Simulation summary

compound, space group, case, method, remark, result
NbMoN, P4/nmm, -1% biaxial strain in the (001) plane, HSE06, -, "density of states within about 0.2 eV of the Fermi level 0.228 states/eV per atom; energy relative to the unstrained cell 5.188 meV/atom; mean in-plane stress, positive in tension -7.364 GPa"
trigonal Ga3PSb2, P3m1, under +4.5% shear between [0001] and [11-20], LDA, -, density of states within about 0.2 eV of the Fermi level 0.048 states/eV per atom; energy relative to the unstrained cell 5.400 meV/atom; shear stress 1.531 GPa
tetragonal Al3NiCo2, P4/mmm, -, PBEsol, -, density of states within about 0.2 eV of the Fermi level 0.581 states/eV per atom
tetragonal Al2Pt2LaB, P4/mmm, -, vdW-DF, -, density of states within about 0.2 eV of the Fermi level 0.623 states/eV per atom
hexagonal CuIrLa, P-6m2, -, HSE06, -, density of states within about 0.2 eV of the Fermi level 0.456 states/eV per atom; mean Fermi velocity 5.046 10⁵ m/s
Pt2Mo-type Ni2V, Immm, "(001) biaxial strain, ε = -0.8%", LDA, -, density of states within about 0.2 eV of the Fermi level 0.833 states/eV per atom; mean Fermi velocity 3.560 10⁵ m/s
tetragonal CdCaGe, P4/nmm, cell parameters taken from CaMgGe, HSEsol, -, density of states within about 0.2 eV of the Fermi level 0.143 states/eV per atom
Nb2CuSn, P4/mmm, -, LDA, -, density of states within about 0.2 eV of the Fermi level 0.411 states/eV per atom
Cu4Ag4Ge, I4/mmm, -, PBEsol+SOC, doubtful, density of states within about 0.2 eV of the Fermi level 0.261 states/eV per atom
hexagonal Zn2Sb, P63/mmc, cell parameters taken from Au2Sb, LDA, -, density of states within about 0.2 eV of the Fermi level 0.420 states/eV per atom
WZnAl2, I-4m2, -, WC, -, density of states within about 0.2 eV of the Fermi level 0.142 states/eV per atom
Sc3NiAu2, P4/mmm, on the lattice of Sc3NiZn2, HSE06, -, density of states within about 0.2 eV of the Fermi level 0.529 states/eV per atom
orthorhombic Pt2NiNb, Pmmn, -, optB86b-vdW, -, density of states within about 0.2 eV of the Fermi level 0.536 states/eV per atom
CdI2-type vanadium(IV) telluride, -, under +4.5% shear between [1-100] and [11-20], LDA, -, density of states within about 0.2 eV of the Fermi level 0.876 states/eV per atom; mean Fermi velocity 2.451 10⁵ m/s; spin polarisation near the Fermi level 13.04 %; largest spin moment on one atom 0.735 μB
WMoN, P4/nmm, -, WC, -, density of states within about 0.2 eV of the Fermi level 0.422 states/eV per atom
Hf3Ru2Ni, P4/mmm, on the lattice of Hf3Ru2Ir, LDA, -, density of states within about 0.2 eV of the Fermi level 0.743 states/eV per atom
orthorhombic Sc4CS2, Cmmm, -, PBEsol, -, density of states within about 0.2 eV of the Fermi level 0.562 states/eV per atom; shear modulus (Hill average) 63.92 GPa; Young's modulus (Hill average) 155.6 GPa; Poisson's ratio (Hill average) 0.217; longitudinal speed of sound in a polycrystal 7.214 km/s; transverse speed of sound in a polycrystal 4.338 km/s
tetragonal Pd3Sc2Ca, P4/mmm, -, TM, -, density of states within about 0.2 eV of the Fermi level 0.613 states/eV per atom
orthorhombic Ru2W2CN, Imm2, -, r2SCAN, -, "density of states within about 0.2 eV of the Fermi level 0.605 states/eV per atom; Drude plasma energy (mean over directions) 3.477 eV; resistivity times mean free path, ρλ (mean over directions) 14.65 10⁻¹⁶ Ω m²"
rhombohedral NiIr4Si2, R-3m, "(0001) biaxial strain, ε = +4.5%", PBEsol, -, "density of states within about 0.2 eV of the Fermi level 0.666 states/eV per atom; energy relative to the unstrained cell 78.25 meV/atom; mean in-plane stress, positive in tension 19.27 GPa"
B1 zinc telluride, -, -, MS2, -, density of states within about 0.2 eV of the Fermi level 0.488 states/eV per atom; mean Fermi velocity 6.859 10⁵ m/s
cubic SnCu4Mg, F-43m, -, WC, -, density of states within about 0.2 eV of the Fermi level 0.151 states/eV per atom
Mn3Co, Pm-3m, -, LDA, doubtful, density of states within about 0.2 eV of the Fermi level 1.305 states/eV per atom; mean Fermi velocity 2.988 10⁵ m/s; shear modulus (Hill average) 169.4 GPa; Young's modulus (Hill average) 434.6 GPa; elastic constant C11 463.1 GPa; elastic constant C12 268.5 GPa
TiZrGe, Pmm2, -, rSCAN, -, density of states within about 0.2 eV of the Fermi level 0.785 states/eV per atom